Computed values

* Ni3Ag2In (space group C2), at 20 GPa: r2SCAN DOS near E_F (about ±0.2 eV) 0.634 states/eV per atom